| compound | symmetry | experimental value | theory | formation energy from the elements [eV/atom] |
|---|---|---|---|---|
| cubic RbAgTe | No. 198 | - | GGA-PBEsol | -0.56 |
| CaFe2Al3 | P6/mmm | - | r²SCAN | -0.19 |
| tetragonal rhenium disilicide (ReSi$_2$) | No. 139 | formation enthalpy = -16.6 kcal/mol (MoSi2 type, 298 K) | r²SCAN | -0.15 |
| cubic CoCuZnGa | No. 216 | - | r²SCAN | -0.08 |